At the r2SCAN ΔSCF on r2SCAN+rVV10 geometries level, an F atom (bonded to Si; F-Si 1.60 Å; one of 3 alike) of intact adsorbed SiF4 on a-Si$_3$N$_4$ surface at coverages of 4.3 nm⁻² for NH$_2$ and 4.3 nm⁻² for NH (coverage 0.86 per nm²) (remark: not checked against measurements; one small patch, and a learned potential made the glass; the surface is metastable, as it has a lower form; at best metastable, as a reacted form is lower) shows a core-level F 1s binding-energy shift (relative to F bonded to Si in gaseous SiF4) of -4.03 eV, an initial-state part of the F 1s shift (relative to F bonded to Si in gaseous SiF4) of -2.10 eV and a final-state (screening) part of the F 1s shift (relative to F bonded to Si in gaseous SiF4) of -1.93 eV.
At the r2SCAN ΔSCF level, In on Si's site next to interstitial F in diamond cubic Si (Fd-3m) (charge 0, atom: F with 1 Si at 1.65 Å and 1 In at 2.16 Å, part of the defect) (remark: such values missed their lab check, which had only other elements; one k-point can split like atoms by about 0.3 eV) shows a core-level F 1s binding-energy shift (relative to interstitial F at charge +1) of -1.73 eV, an initial-state part of the F 1s shift (relative to interstitial F at charge +1) of -1.77 eV and a final-state (screening) part of the F 1s shift (relative to interstitial F at charge +1) of 0.04 eV.
At the r2SCAN ΔSCF level, a nearest-neighbor v$_{C}$–F$_{C}$ pair in 4H-SiC (P6$_3$mc) (4H polytype, charge +1, on the C site with 4 Si at 1.89 Å and the C site with 4 Si at 1.88 to 1.90 Å, atom: F with 1 Si at 1.64 Å, part of the defect) (remark: such values missed their lab check, which had only other elements) shows a core-level F 1s binding-energy shift (relative to F on C's site at charge +1) of -0.85 eV, an initial-state part of the F 1s shift (relative to F on C's site at charge +1) of -0.87 eV and a final-state (screening) part of the F 1s shift (relative to F on C's site at charge +1) of 0.02 eV.
At the PBEsol ΔSCF on r2SCAN+rVV10 geometries level, an F atom (bonded to C, and to Al of the surface) of intact adsorbed CHF3 on amorphous Al$_2$O$_3$ surface at a coverage of 7.2 F atoms per nm² (coverage 0.90 per nm²) (remark: not checked against measurements; one small patch, and a learned potential made the glass; the surface is metastable, as it has a lower form) shows a core-level F 1s binding-energy shift (relative to F bonded to C in gaseous CHF3) of 0.27 eV.
At the PBEsol ΔSCF on r2SCAN+rVV10 geometries level, an F atom (in C2F3O2; bonded to C; one of 3 alike) of the adsorbed product of the step OH* + CF3COOH → O2CCF3* + H2O on α-cristobalite SiO$_2$(101) with 4.9 Q³ silanols/nm² (coverage 0.61 per nm²) (remark: not checked against measurements; the product may have lower forms) shows a core-level F 1s binding-energy shift (relative to F bonded to C in gaseous CF3COOH) of -0.52 eV.
According to PBEsol ΔSCF on r2SCAN+rVV10 geometries, an F atom (bonded to 2 W of the surface) of reacted SiF4 (split into F3Si (on W) and F (on W)) on bare W(110) (coverage 0.88 per nm²) (remark: not checked against measurements; other products may be lower) has a core-level F 1s binding-energy shift (relative to F bonded to Si in gaseous SiF4, after adding the adsorbate-free surface's work function) of -5.29 eV.
According to RPBE ΔSCF on r2SCAN+rVV10 geometries, an F atom (bonded to Ta, and to Al of the surface) of intact adsorbed TaF5 on clean RuAl(110) slab (coverage 1.00 per nm²) (remark: not checked against measurements) has a core-level F 1s binding-energy shift (relative to F bonded to Ta in gaseous TaF5, 1.84 Å from its heavy neighbour, after adding the adsorbate-free surface's work function) of -4.01 eV.
At the PBEsol ΔSCF on r2SCAN+rVV10 geometries level, an F atom (bonded to Ti of the surface) of adsorbed atomic F on clean TiN(100) slab (coverage 0.86 per nm²) (remark: not checked against measurements) shows a core-level F 1s binding-energy shift (relative to F bonded to H in gaseous HF, after adding the adsorbate-free surface's work function) of -7.44 eV.
According to r2SCAN ΔSCF on r2SCAN+rVV10 geometries, an F atom (bonded to S; one of 2 alike) of intact adsorbed SF4 on bare Ru(0001) (coverage 0.99 per nm²) (remark: not checked against measurements; at best metastable, as a reacted form is lower) has a core-level F 1s binding-energy shift (relative to F bonded to S in gaseous SF4, 1.56 Å from its heavy neighbour, after adding the adsorbate-free surface's work function) of -5.57 eV, an initial-state part of the F 1s shift (relative to F bonded to S in gaseous SF4, 1.56 Å from its heavy neighbour, after adding the adsorbate-free surface's work function) of -2.00 eV and a final-state (screening) part of the F 1s shift (relative to F bonded to S in gaseous SF4, 1.56 Å from its heavy neighbour, after adding the adsorbate-free surface's work function) of -3.57 eV.
At the RPBE ΔSCF on r2SCAN+rVV10 geometries level, an F atom (in CF; bonded to C) of reacted CF2 (split into CF (on Co and Si) and F (on Si)) on pristine CoSi$_2$(111) terminated by a complete Si–Co–Si triple layer (coverage 0.91 per nm²) (remark: not checked against measurements; other products may be lower) shows a core-level F 1s binding-energy shift (relative to F bonded to C in gaseous CF2, after adding the adsorbate-free surface's work function) of -5.58 eV.
According to PBEsol ΔSCF on r2SCAN+rVV10 geometries, an F atom (bonded to Mo; F-Mo 1.86 Å) of intact adsorbed MoF6 on bare Ir(111) slab (coverage 0.98 per nm²) (remark: not checked against measurements; partly dissociated, with a bond stretched by over 18%; a charge-transfer final state, so the main line may lie higher) has a core-level F 1s binding-energy shift (relative to F bonded to Mo in gaseous MoF6, after adding the adsorbate-free surface's work function) of -4.46 eV.
According to PBEsol ΔSCF on r2SCAN geometries, a nearest-neighbor F$_{O}$–Al$_{Zr}$ pair in ordered Hf$_{0.5}$Zr$_{0.5}$O$_2$ (Pc) (polar orthorhombic phase, Hf and Zr in alternate (001) planes, charge 0, on the O site with 2 Zr at 2.04 to 2.16 Å and 1 Hf at 2.13 Å, atom: F with 1 Al at 1.98 Å, 1 Hf at 2.39 Å, 1 Zr at 2.44 Å and 1 O at 2.54 Å, part of the defect) (remark: such values missed their lab check, which had only other elements) has a core-level F 1s binding-energy shift (relative to F on O's site at charge +1) of -0.73 eV.
According to PBEsol ΔSCF on r2SCAN+rVV10 geometries, an F atom (bonded to W, and to Ti of the surface; F-W 2.15 Å, F-surface Ti 1.94 Å) of intact adsorbed WF6 on bare C54-TiSi2(001) (coverage 0.64 per nm²) (remark: not checked against measurements; the thin slab distorts; the surface is metastable, as it has a lower form; at best metastable, as a reacted form is lower) has a core-level F 1s binding-energy shift (relative to F bonded to W in gaseous WF6, after adding the adsorbate-free surface's work function) of -4.85 eV.
According to RPBE ΔSCF on r2SCAN+rVV10 geometries, an F atom (bonded to C; one of 3 alike) of intact adsorbed CF3COOH on bare Cu(111) slab (coverage 1.14 per nm²) (remark: not checked against measurements; the hole is probably overscreened in this small cell; a charge-transfer final state, so the main line may lie higher) has a core-level F 1s binding-energy shift (relative to F bonded to C in gaseous CF3COOH, after adding the adsorbate-free surface's work function) of -1.48 eV.
At the PBEsol ΔSCF on r2SCAN+rVV10 geometries level, an F atom (in F5W; bonded to W; F-W 1.85 Å) of the adsorbed product of the step O-H* + WF6 → O-WF5* + HF on hydroxylated m-HfO$_2$(-111) with terminal and bridging OH coverages of 2.3 and 2.3 nm⁻² (coverage 0.76 per nm²) (remark: not checked against measurements; the product may have lower forms) shows a core-level F 1s binding-energy shift (relative to F bonded to W in gaseous WF6) of -3.47 eV.
According to r2SCAN ΔSCF on r2SCAN+rVV10 geometries, an F atom (in a molecule with no bond to the surface; bonded to Cl; 0.4 Å above the adsorbate-free surface's top heavy atom) of intact adsorbed ClF3 on clean amorphous InGaZnO$_4$ surface (coverage 0.86 per nm²) (remark: not checked against measurements; one small patch, and a learned potential made the glass; partly dissociated, with a bond stretched by over 18%; at best metastable, as a reacted form is lower; less sure, as electrons probably drifted into a level that the hole pulls down) has a core-level F 1s binding-energy shift (relative to F bonded to Cl in gaseous ClF3, 1.71 Å from its heavy neighbour) of -0.92 eV and a final-state (screening) part of the F 1s shift (relative to F bonded to Cl in gaseous ClF3, 1.71 Å from its heavy neighbour) of -2.10 eV.
At the HSE06 ΔSCF on r2SCAN+rVV10 geometries level, an F atom (bonded to Zr of the surface; F-surface Zr 1.99 Å; one of 2 alike) of reacted NF3 (split into NO (with O from the slab, with no bond to the surface) and 3 × F (on Zr)) on hydroxylated m-ZrO$_2$(-111) slab with 4.5 bridge-bonded OH per nm² of surface (coverage 0.75 per nm²) (remark: not checked against measurements; other products may be lower) shows a core-level F 1s binding-energy shift (relative to F bonded to N in gaseous NF3) of -6.36 eV.
At the PBEsol ΔSCF on r2SCAN+rVV10 geometries level, an F atom (in F5W; bonded to W; one of 4 alike) of the adsorbed product of the step O-H* + WF6 → O-WF5* + HF on hydroxyl-terminated wurtzite ZnO(0001) with bridging OH at a surface density of 5.6 nm⁻² (coverage 0.92 per nm²) (remark: not checked against measurements; the slab has an unscreened polarization field; the product may have lower forms; less sure, as electrons probably drifted into a level that the hole pulls down) shows a core-level F 1s binding-energy shift (relative to F bonded to W in gaseous WF6) of -6.03 eV.
At the PBEsol ΔSCF on r2SCAN+rVV10 geometries level, an F atom (bonded to Al of the surface) of adsorbed atomic F on bare Al(111) (coverage 0.91 per nm²) (remark: not checked against measurements) shows a core-level F 1s binding-energy shift (relative to F bonded to H in gaseous HF, after adding the adsorbate-free surface's work function) of -6.27 eV.
According to HSE06 ΔSCF on r2SCAN geometries, a nearest-neighbor F$_{i}$–F$_{O}$ pair in bixbyite In$_2$O$_3$ (charge 0, atom: F with 3 In at 2.16 to 2.37 Å, 1 F at 2.38 Å and 4 O at 2.45 to 2.70 Å, part of the defect) (remark: such values missed their lab check, which had only other elements) has a core-level F 1s binding-energy shift (relative to F on O's site at charge +1) of -1.69 eV.
At the r2SCAN ΔSCF on r2SCAN+rVV10 geometries level, an F atom (bonded to W; F-W 1.87 Å) of intact adsorbed WF6 on bare AlN(10-10) (coverage 1.08 per nm²) (remark: not checked against measurements; partly dissociated, with a bond stretched by over 18%; at best metastable, as a reacted form is lower; less sure, as electrons probably drifted into a level that the hole pulls down) shows a core-level F 1s binding-energy shift (relative to F bonded to W in gaseous WF6) of -3.44 eV and a final-state (screening) part of the F 1s shift (relative to F bonded to W in gaseous WF6) of -1.79 eV.
At the r2SCAN ΔSCF on r2SCAN+rVV10 geometries level, an F atom (in F3W; bonded to W, and to Mo of the surface; one of 2 alike) of the adsorbed product of the step WF4* → WF3* + F* (earlier: WF6 dissociates at its bond to F, then the fragment gives F to the face) on bare Mo(110) (coverage 0.89 per nm²) (remark: not checked against measurements; the product may have lower forms) shows a core-level F 1s binding-energy shift (relative to F bonded to W in gaseous WF6, after adding the adsorbate-free surface's work function) of -4.28 eV, an initial-state part of the F 1s shift (relative to F bonded to W in gaseous WF6, after adding the adsorbate-free surface's work function) of -1.29 eV and a final-state (screening) part of the F 1s shift (relative to F bonded to W in gaseous WF6, after adding the adsorbate-free surface's work function) of -2.99 eV.
At the PBEsol ΔSCF on r2SCAN+rVV10 geometries level, an F atom (bonded to 2 Al of the surface; one of 2 alike) of reacted XeF2 (split into Xe (with no bond to the surface) and 2 × F (on Al)) on clean NiAl(110) slab (coverage 1.08 per nm²) (remark: not checked against measurements; other products may be lower) shows a core-level F 1s binding-energy shift (relative to F bonded to Xe in gaseous XeF2, after adding the adsorbate-free surface's work function) of -1.69 eV.
At the r2SCAN ΔSCF level, a nearest-neighbor v$_{O}$–F$_{O}$ pair in wurtzite BeO (P6$_3$mc) (charge +1, atom: F with 4 Be at 1.75 to 2.09 Å, part of the defect) (remark: such values missed their lab check, which had only other elements) shows a core-level F 1s binding-energy shift (relative to F on O's site at charge +1) of -0.29 eV, an initial-state part of the F 1s shift (relative to F on O's site at charge +1) of -0.22 eV and a final-state (screening) part of the F 1s shift (relative to F on O's site at charge +1) of -0.07 eV.